Computed values

transition-state theory on optB88-vdW//r²SCAN+rVV10 gives the reaction Ru(C6H6)(chd) → Ru(C6H6)* + chd (Ru(C6H6)(chd) = (benzene)(1,3-cyclohexadiene)ruthenium) at a full inhibitor layer of acetylacetone (enol) (bound by Hacac + NH2* → C5H7O2* + NH3; 3.4 per nm²), less one molecule per cell, on amorphous Si3N4 surface with 4.3 NH2 nm⁻² and 4.3 NH nm⁻² (lateral cell area 1.16 nm², under 10 Pa of gas) (remark: not checked against measurements; a spectator ligand has slipped on or left its metal; from a constrained structure, not a true saddle; its edge-sharing tetrahedra may be unusually reactive; one patch of a glass that a learned potential made; the slab has a lower form; the true top may be higher; with estimated vibrations) a lg(r_net / s⁻¹) per site, competing pathways excluded, T = 150 °C of -31.0, a lg(r_net / s⁻¹) per site, competing pathways excluded, T = 250 °C of -25.2 and a lg(r_net / s⁻¹) per site, competing pathways excluded, T = 350 °C of -21.3.
rev-vdW-DF2 predicts that the reaction RuCl* + H* → Ru* + HCl* on Ru(0001) (remark: this method missed its lab check; probably too high; only an estimate, as no saddle converged) has an activation energy relative to the separately adsorbed reactants of 1.97 eV.
B2GP-PLYP-D3(BJ)//ωB97X-D3(BJ) predicts that the gas-phase dissociative electron attachment e⁻ + InMe(OH) → InMe⁻ + OH (remark: not checked against measurements) has a reaction threshold energy from thermochemistry at 0 K of 2.31 eV.
ωB97X-D3(BJ) predicts that gaseous Te(SiMe3)Cl⁻ (doublet, anion of: chloro(trimethylsilyl)tellurium) has a zero-point vibrational energy of 3.067 eV.
DFT (r2SCAN) gives an O atom (bonded to 1 In and 3 Zn; 3.06 Å from the defect) at an O vacancy (charge 0; the missing O was bonded to 3 In; nearest metals In at 1.7 Å, In at 1.8 Å, In at 2.1 Å, Zn at 3.1 Å and In at 3.2 Å) in amorphous InGaZnO4 (remark: not checked against measurements; a learned potential made the glass; with the core hole its sign may differ) an initial-state O 1s core-level binding energy shift relative to the O average in the defect-free film of 0.04 eV and an initial-state O 1s core-level binding energy shift relative to the same atom in the defect-free structure of -0.16 eV.
DFT (PBEsol) gives the Rh-Rh contact between fcc (111) faces with interfacial S at 3.6 at/nm² (written bottom/top, close-packed rows ∥, the two leads aligned with each other) (remark: the same calculation in r2SCAN missed its lab check; an idealized interface; the parted faces rebuild) a W_sep (weakest cleavage plane) of 3.72 J/m2.
DD-PBE0 gives O-site N in amorphous In-Ga mixed oxide ([In]:[Ga] = 1:2) (threefold O site in the pristine host, with Ga at 1.82 Å and In at 2.10 and 2.21 Å) (remark: a learned potential made the glass; not checked against measurements, and a related check on crystals missed; one site in one model) a charge-state transition level (-1/+1) under the CBM of 1.64 eV and a charge-state transition level (-1/+1) referenced to the VBM of 2.20 eV.
DFT (r2SCAN) gives one H atom captured by the Nb monovacancy in niobium carbide (NbC) in Fm-3m (nearest neighbors of H: 1 C) a H Bader charge of 0.08 e and a QTAIM atomic basin volume of H of 3.5 Å3.
PBEsol on HSE06 geometries gives Al on In's site in bixbyite In2O3 in Ia-3 (charge +1, spin 1/2, on the In site with 6 O at a mean 2.19 Å, about C2 symmetry, nucleus: In with 6 O at 2.16 to 2.33 Å, 2.33 Å from the atom with the most spin, mean of 2 alike) a ¹¹⁵In nuclear quadrupole coupling constant of 170 MHz and a Voronoi atomic spin population ρ of -0.003 electrons.
B2GP-PLYP-D3(BJ)//ωB97X-D3(BJ) gives the gas-phase ion-pair formation e⁻ + Rh(acac) → Rh⁺ + acac⁻ + e⁻ (acac: acetylacetonato) (remark: not checked against measurements; a ground state's spin is unsure; an atom's spin-orbit lowering may be too small) a reaction threshold energy from thermochemistry at 0 K of 7.91 eV.
LC-ωPBE-D3(BJ)/SMD//B3LYP-D4 gives the cleavage of the B–O bond of [B(OH)F2-OSiH3]⁻ (a cluster model for borosilicate glass) by HF2⁻ in water (reactants plus 3 explicit H2O, etchant conc. 1 M, dissociative mechanism) (remark: this method missed its lab check; the change with temperature is unreliable; continuum solvation is poor at so high a charge; rough, as its top isn't a saddle) a base-10 logarithm of the per-bond Eyring rate in s⁻¹ at 80 °C and an etchant concentration of 1 mol L⁻¹ of -2.6.
hybrid DFT (HSE06) gives the point defect Ga_{Zr} in ordered Hf0.5Zr0.5O2 in P2_1 (ordered phase of the alloy) (remark: the host's gap may be too narrow; not checked against measurements) a charge-state transition level (-1/+1) referenced to the VBM of 1.22 eV and a charge-state transition level (-1/+1) under the CBM of 4.53 eV.